Compound, Case, Theory, Remark, Binding energy Eb of the molybdenum 3d5/2 level with respect to the Fermi energy after calibration to one experimental line [eV], ΔEB(Mo 3d5/2) relative to the substrate line [eV]
bare Mo(110), "surface Mo atom (bonded to 10 Mo, and to N of the adsorbate; 0.1 Å above the adsorbate-free surface's top heavy atom; one of 3 alike) beside the adsorbed product of the step NH2* → NH* + H* (earlier: NH2 is adsorbed alone), coverage 0.89 per nm²", RPBE ΔSCF on r²SCAN+rVV10 geometries, the product may have lower forms, 227.88, -0.02